Simulation summary

OH-terminated amorphous SiO2 (4.1 OH nm⁻²), reaction O-H* + RuCp2 → O-Ru(C5H5)* + CpH (RuCp2 = bis(cyclopentadienyl)ruthenium) at a full inhibitor layer of butylphosphonic acid (bound by BuPO3H2 + OH* → PC4H10O3* + H2O; 3.4 per nm²), less one molecule per cell,, 1.45 nm² supercell / optB88-vdW//r2SCAN+rVV10 (remark: not checked against measurements; an unconfirmed saddle; one patch of a glass that a learned potential made; the slab has a lower form) / apparent barrier (transition state vs. separated reactants): 0.97 eV / transition-state energy relative to the adsorbed state: 2.23 eV / shift of the transition-state energy by the inhibitor, inhibited less uninhibited surface, each at its best site: 0.72 eV